DFT results

When matlockite PbFCl is calculated with DFT (PBE), the lowest ω_opt(Γ) (< 0 if imaginary) is 46.82 cm^-1.